formula, system, method, remark, result
transition state of the gas-phase reaction Si(CH3)3(NHSi(CH3)3) + SiH(NH2)3 → SiH(CH3)3 + Si(CH3)3(NHSi(NH2)3), singlet path; second reactant: a molecular model of a hydride on nitride; surface modeled: silicon nitride, ωB97X-D3(BJ), -, modulus of the imaginary frequency ω‡ 168 1/cm; net charge of the first reactant fragment from Hirshfeld population analysis -0.01 e
gas-phase silyl-transfer TS leading from the reactants InF3 and Si2H6 to the products In(SiH3)F2 and SiH3F, reaction path with spin multiplicity 1, ωB97X-D3(BJ), -, modulus of the imaginary frequency ω‡ 63 1/cm; additional inter-reactant In–Si bond distance 2.91 angstrom; Mayer bond order for the additional inter-reactant In-Si bond 0.18; additional inter-reactant In–H bond distance 2.26 angstrom; Mayer bond order for the additional inter-reactant In-H bond 0.12; net charge of the first reactant fragment from Hirshfeld population analysis -0.14 e
transition state of the gas-phase protolysis Ni(CH2CHCH2)Cp + HI → Ni(CH2CHCH2)I + CpH, reaction path with spin multiplicity 1, ωB97X-D3(BJ), -, modulus of the imaginary frequency ω‡ 1000 1/cm; net charge of the first reactant fragment from Hirshfeld population analysis 0.36 e
the transition state of the gas-phase protolysis SnCl4 + CH3OH → Sn(CH3O)Cl3 + HCl, singlet path, ωB97X-D3(BJ), -, modulus of the imaginary frequency ω‡ 409 1/cm; net charge of the first reactant fragment from Hirshfeld population analysis -0.05 e
transition state of the gas-phase ligand exchange MoO2Br2 + SiH3N(CH3)2 → MoO2(N(CH3)2)Br + SiH3Br, reaction path with spin multiplicity 1, ωB97X-D3(BJ), -, modulus of the imaginary frequency ω‡ 83 1/cm; net charge of the first reactant fragment from Hirshfeld population analysis -0.03 e
transition state of the gas-phase ligand exchange Pt(acac)2 + Al(CH3)3 → Pt(acac)(CH3) + Al(acac)(CH3)2, singlet path; acac: acetylacetonate, ωB97X-D3(BJ), -, modulus of the imaginary frequency ω‡ 167 1/cm; additional inter-reactant Pt–Al bond distance 2.56 angstrom; Mayer bond order for the additional inter-reactant Pt-Al bond 0.52; additional inter-reactant C–Al bond distance 2.31 angstrom; Mayer bond order for the additional inter-reactant C-Al bond 0.41; net charge of the first reactant fragment from Hirshfeld population analysis 0.16 e
SiCl3(CH2CH2CH3) + Si(O)(OSiH3)3 → SiCl3(CHCH2CH3) + Si(OH)(OSiH3)3 transition state (gas phase), "doublet path; second reactant: a molecular model of a non-bridging oxygen, which is an Si-O radical; surface modeled: silica", ωB97X-D3(BJ), -, modulus of the imaginary frequency ω‡ 376 1/cm; net charge of the first reactant fragment from Hirshfeld population analysis 0.17 e; α minus β electron population on the first reactant's atoms 0.29
transition state of the gas-phase ligand exchange Ir(acac)(cod) + SiH2Cl2 → Ir(cod)Cl + SiH2ClOC(CH3)(CHC(CH3)(O)), "singlet path; acac: acetylacetonate, cod: 1,5-cyclooctadiene", ωB97X-D3(BJ), -, modulus of the imaginary frequency ω‡ 112 1/cm; net charge of the first reactant fragment from Hirshfeld population analysis 0.22 e
H2O + Si(OCH3)(OSiH3)3 → CH3OH + Si(OH)(OSiH3)3 transition state (gas phase), singlet path; second reactant: a molecular model of a methoxy group; surface modeled: silica, ωB97X-D3(BJ), -, modulus of the imaginary frequency ω‡ 908 1/cm; net charge of the first reactant fragment from Hirshfeld population analysis 0.07 e
transition state of the gas-phase silylation Ir(acac)(cod) + Si2H6 → Ir(SiH3)(cod) + SiH3OC(CH3)(CHC(CH3)(O)), "singlet path, step 2 of 2; acac: acetylacetonate, cod: 1,5-cyclooctadiene", ωB97X-D3(BJ), -, modulus of the imaginary frequency ω‡ 96 1/cm; additional inter-reactant Ir–Si bond distance 2.69 angstrom; Mayer bond order for the additional inter-reactant Ir-Si bond 0.45; net charge of the first reactant fragment from Hirshfeld population analysis 0.14 e
transition state of the gas-phase insertion Pt(MeCp)(CH3)3 + SiH2 → Pt(SiH2CH3)(MeCp)(CH3)2, reaction path with spin multiplicity 1, ωB97X-D3(BJ), -, modulus of the imaginary frequency ω‡ 218 1/cm; net charge of the first reactant fragment from Hirshfeld population analysis 0.18 e
gas-phase silyl-transfer TS leading from the reactants AlF3 and SiH2Cl2 to the products Al(SiHCl2)F2 and HF, reaction path with spin multiplicity 1, ωB97X-D3(BJ), -, modulus of the imaginary frequency ω‡ 263 1/cm; additional inter-reactant Al–Cl bond distance 2.51 angstrom; Mayer bond order for the additional inter-reactant Al-Cl bond 0.38; net charge of the first reactant fragment from Hirshfeld population analysis -0.18 e
transition state of the gas-phase abstraction Ru(EtCp)2 + H → Ru(cyclo[C(CH2CH2)CHCHCHCH])(EtCp) + H2, on the doublet potential energy surface, ωB97X-D3(BJ), -, modulus of the imaginary frequency ω‡ 1403 1/cm; net charge of the first reactant fragment from Hirshfeld population analysis 0.04 e; α minus β electron population on the first reactant's atoms 0.61
transition state of the gas-phase protolysis CoCp2 + HCOOH → Co(HCOO)Cp + CpH, quartet path, ωB97X-D3(BJ), -, modulus of the imaginary frequency ω‡ 1091 1/cm; net charge of the first reactant fragment from Hirshfeld population analysis 0.14 e; α minus β electron population on the first reactant's atoms 2.94
the transition state of the gas-phase insertion SnCl4 + SiF2 → Sn(SiClF2)Cl3, singlet path, ωB97X-D3(BJ), -, modulus of the imaginary frequency ω‡ 148 1/cm; net charge of the first reactant fragment from Hirshfeld population analysis -0.06 e
transition state of the gas-phase oxidative addition Rh(acac) + SiH2Cl2 → Rh(SiH2Cl)(acac)Cl, "singlet path, step 2 of 2; acac: acetylacetonate", ωB97X-D3(BJ), -, modulus of the imaginary frequency ω‡ 121 1/cm; additional inter-reactant Rh–Cl bond distance 2.47 angstrom; Mayer bond order for the additional inter-reactant Rh-Cl bond 0.43; net charge of the first reactant fragment from Hirshfeld population analysis 0.12 e
gas-phase abstraction TS connecting the reactants HfI4 + SiH3 to the products HfI3 + SiH3I, on the doublet potential energy surface, ωB97X-D3(BJ), -, modulus of the imaginary frequency ω‡ 19 1/cm; additional inter-reactant Hf–Si bond distance 2.67 angstrom; Mayer bond order for the additional inter-reactant Hf-Si bond 0.63; additional inter-reactant Hf–H bond distance 1.95 angstrom; Mayer bond order for the additional inter-reactant Hf-H bond 0.47; net charge of the first reactant fragment from Hirshfeld population analysis -0.11 e
the transition state of the gas-phase addition Mo((CH3)3CN)2(N(CH3)2)2 + H2O → Mo((CH3)3CNH)((CH3)3CN)(N(CH3)2)2(OH), singlet path, ωB97X-D3(BJ), -, modulus of the imaginary frequency ω‡ 1276 1/cm; additional inter-reactant Mo–H bond distance 2.17 angstrom; Mayer bond order for the additional inter-reactant Mo-H bond 0.12; net charge of the first reactant fragment from Hirshfeld population analysis 0.15 e
BCl3 + HCOOH → BCl2OCHO + HCl protolysis transition state in the gas phase, reaction path with spin multiplicity 1, ωB97X-D3(BJ), -, modulus of the imaginary frequency ω‡ 353 1/cm; net charge of the first reactant fragment from Hirshfeld population analysis -0.10 e
BCl3 + HI → BCl2I + HCl protolysis transition state in the gas phase, reaction path with spin multiplicity 1, ωB97X-D3(BJ), -, modulus of the imaginary frequency ω‡ 935 1/cm; net charge of the first reactant fragment from Hirshfeld population analysis -0.13 e
transition state of the gas-phase abstraction Cu(acac)2 + CH3 → Cu(CH3C(O)CHC(CH2)O)(acac) + CH4, triplet path; acac: acetylacetonate, ωB97X-D3(BJ), -, modulus of the imaginary frequency ω‡ 1649 1/cm; net charge of the first reactant fragment from Hirshfeld population analysis -0.02 e; α minus β electron population on the first reactant's atoms 1.46
transition state of the gas-phase reaction RuO4 + Si(NH2)(OSiH3)3 → RuO3(NHSi(OSiH3)3)(OH), singlet path; second reactant: a molecular model of an amino group on oxide; surface modeled: silicon oxynitride, ωB97X-D3(BJ), spin-contaminated, modulus of the imaginary frequency ω‡ 1400 1/cm; net charge of the first reactant fragment from Hirshfeld population analysis 0.03 e; magnitude of the net spin population on the first reactant's atoms 0.15
first-order saddle point along the gas-phase oxidative-addition pathway from CuCl + SiH2Cl2 to CuH(SiHCl2)Cl, on the S = 1 surface, ωB97X-D3(BJ), -, modulus of the imaginary frequency ω‡ 135 1/cm; net charge of the first reactant fragment from Hirshfeld population analysis 0.11 e; α minus β electron population on the first reactant's atoms 1.48
the transition state of the gas-phase oxygen transfer MoCp2 + N2O → MoOCp2 + N2, singlet path, ωB97X-D3(BJ), spin-contaminated, modulus of the imaginary frequency ω‡ 548 1/cm; length of the shorter additional bond between the reactants (Mo-N) 2.19 angstrom; bond order (Mayer) of the shorter extra molybdenum–nitrogen bond joining the two reactants 0.53; Mo–N bond length for the longer additional bond between the two reactants 2.67 angstrom; bond order (Mayer) of the longer extra molybdenum–nitrogen bond joining the two reactants 0.13; net charge of the first reactant fragment from Hirshfeld population analysis 0.59 e